Computed values

Ba₂SnO₄ (Pbam, #55), In-on-Sn substitution, sublattice concentration 1/4 by DFT-r2SCAN (remark: doubtful: the moment doesn't fit the electron count, so bands are partly filled on this k-mesh) → cell spin magnetic moment 0.777 μ_B, highest spin moment of any atom 0.126 μ_B
Cs₂MnTe₂ (C2/c, #15), Ag-on-Mn substitution, sublattice concentration 1/6 by DFT-PBEsol → cell spin magnetic moment 4 μ_B, highest spin moment of any atom 4.299 μ_B
spinel Cd₂SnO₄, neutral Sn vacancy, supercell of 28 atoms by LAK → cell spin magnetic moment 4 μ_B, highest spin moment of any atom 0.731 μ_B
NaLiTa₂O₆ (R3, #146), W-on-Ta substitution (site 2 of 2), sublattice concentration 1/8 by DFT-r2SCAN (remark: doubtful) → cell spin magnetic moment 0.333 μ_B, highest spin moment of any atom 0.216 μ_B
Ge5Si3 (P3m1), neutral Ge vacancy (site 2 of 5), 32-atom cell by DFT-r2SCAN (remark: doubtful: the moment doesn't fit the electron count, so bands are partly filled on this k-mesh) → cell spin magnetic moment 0.551 μ_B, highest spin moment of any atom 0.032 μ_B
InAl₄N₅ (R-3m, #166), neutral native N interstitial, supercell of 40 atoms by DFT-r2SCAN → cell spin magnetic moment 1 μ_B, highest spin moment of any atom 0.237 μ_B
GaN (I-4m2, #119), C-on-N substitution, doped at 1 in 16, biaxially strained by -2.4% in the (001) plane by PBE+D3 (remark: doubtful: the moment doesn't fit the electron count, so bands are partly filled on this k-mesh) → cell spin magnetic moment 0.508 μ_B, highest spin moment of any atom 0.170 μ_B
La₄Ti₃O₁₂ (R-3, #148), neutral La vacancy (6-fold site), supercell of 38 atoms by DFT-PBE → cell spin magnetic moment 3 μ_B, highest spin moment of any atom 0.445 μ_B
MgAg₂SnS₄ (I-4, #82), Mo-on-Sn substitution, sublattice concentration 1/4 by DFT-PBEsol → cell spin magnetic moment 1.997 μ_B
W₃MoSe₈ (P-6m2, #187), Fe-on-W substitution (site 2 of 2), sublattice concentration 1/9 by WC → cell spin magnetic moment 2 μ_B, highest spin moment of any atom 1.433 μ_B
ReNCl₄ (I4, #79), neutral Cl-on-N antisite, supercell of 24 atoms by rev-vdW-DF2 (remark: doubtful: the moment doesn't fit the electron count, so bands are partly filled on this k-mesh) → cell spin magnetic moment 1.675 μ_B, highest spin moment of any atom 0.523 μ_B
RbKH2 (R-3m), neutral H interstitial, 28-atom cell by PBE+D3 → cell spin magnetic moment 1 μ_B, highest spin moment of any atom 0.137 μ_B
Li₂MnSiO₄ (Fmm2, #42), neutral O vacancy (site 2 of 2), supercell of 32 atoms by rSCAN → cell spin magnetic moment 0.000 μ_B, highest spin moment of any atom 4.453 μ_B
GeSi₂N₄ (Cc, #9), Al-on-Si substitution (site 2 of 2), sublattice concentration 1/8 by DFT-PBE → cell spin magnetic moment 1 μ_B, highest spin moment of any atom 0.137 μ_B
Ge₃N₄ (P31c, #159), neutral Ge vacancy (site 1 of 2), supercell of 28 atoms by DFT-PBEsol → cell spin magnetic moment 1.986 μ_B, highest spin moment of any atom 0.556 μ_B
SnSi5C6 (P3m1), P substituting for C (site 6 of 6), 5.56% P by DFT-PBE (remark: doubtful) → cell spin magnetic moment 0.248 μ_B, highest spin moment of any atom 0.010 μ_B